rhombohedral InGeS₃ in R-3 by r2SCAN+rVV10 → bulk modulus 37 GPa
orthorhombic Pt₃Pb₂Te₂ in Pmmn by r2SCAN+rVV10 → bulk modulus 45 GPa
orthorhombic VW₂B₄ in Immm by r²SCAN → bulk modulus 327 GPa
tetragonal Sr₂Pd₃Sb₄ in I4/mmm by r²SCAN → bulk modulus 59 GPa
TmFe2Si2 in I4/mmm by r²SCAN → bulk modulus 134 GPa
monoclinic ordered Ga₀.₂₅Al₀.₇₅N in Cm by r²SCAN → bulk modulus 208 GPa
tetragonal Rh₂UO₆ in P4₂/mnm by r²SCAN → bulk modulus 224 GPa
tetragonal ordered Mg₀.₅Hg₀.₂₅Zn₀.₂₅Se in I-42m by r²SCAN → bulk modulus 53 GPa
orthorhombic LiHgVO₄ in Cmcm by r2SCAN+U → bulk modulus 61 GPa
trigonal Sr₂RhC₂ in P-3m1 by r²SCAN → bulk modulus 68 GPa
monoclinic ordered CuGaTe₀.₅Se₁.₅ in C2 by r²SCAN → bulk modulus 65 GPa
Lu3CuO6 in P-1 by r2SCAN+U → bulk modulus 167 GPa
tetragonal ScIr₂Si₂ in I4/mmm by r²SCAN → bulk modulus 201 GPa
rhombohedral ordered InTe₀.₅Se₀.₅ in R3m by r2SCAN+rVV10 → bulk modulus 26 GPa
Mg3BN3 in P63/mmc by r²SCAN → bulk modulus 108 GPa
tetragonal Ag₂ZnSnS₄ in I-42m by r²SCAN → bulk modulus 62 GPa
trigonal ordered Ge₀.₂₅Si₀.₇₅O₂ in P3₂21 by r²SCAN → bulk modulus 42 GPa
delafossite CuRhO₂ in R-3m by r2SCAN+U → bulk modulus 180 GPa
orthorhombic Na₂Pt₄Sb₃ in Cmce by r²SCAN → bulk modulus 103 GPa
triclinic Li₃Ni₅O₁₀ in P1 by r2SCAN+U → bulk modulus 110 GPa
cubic TaMo₃ in Fm-3m by r²SCAN → bulk modulus 257 GPa
monoclinic Ag₂CdGeSe₄ in Pc by r2SCAN+rVV10 → bulk modulus 51 GPa
monoclinic Ag₂CdSnSe₃S in Cm by r2SCAN+rVV10 → bulk modulus 53 GPa
trigonal HgAs₂O₆ in P-31m by r²SCAN → bulk modulus 146 GPa